Computed values

La on Hf's site in a stack of monoclinic HfO2(010) between Pt(111) electrodes, 2.3 Å from the electrode's outer plane at interface 1, at a site bonded to 7 O, 9.4×10¹³ per cm²; LAK (remark: one site in one model; includes another atom's leaving its site; run without spin; only its sign was checked against measurements); ΔΦ_B,n (> 0 when the effective work function increases): -0.02 eV